Computed values

According to optB88-vdW//rev-vdW-DF2, the reaction Ru(acac)2(CO)2* + O* → Ru(acac)2(CO)* + CO2* on Ru(10-11) (acac: acetylacetonate) (remark: the same calculation in rev-vdW-DF2 missed its lab check; the barrier may be far too high, as the path may not begin at the reactant's lowest pose; only an estimate, as no saddle converged) has an activation barrier with respect to the separately adsorbed reactants of 1.76 eV.
According to RPBE//rev-vdW-DF2, the Rh(CH2CHCH2)* + O* → Rh(CH2CHCH)* + OH* step on the (100) surface of Rh has an activation barrier with respect to the separately adsorbed reactants of 0.92 eV.
At the rev-vdW-DF2 level, Ir(acac)3(a) + H(a) = Ir(acac)2(a) + Hacac(a) on Ir(100) (Hacac: acetylacetone (enol), acac: acetylacetonate) (remark: this method missed its lab check; only an estimate, as no saddle converged) shows an activation barrier with respect to the separately adsorbed reactants of 2.29 eV.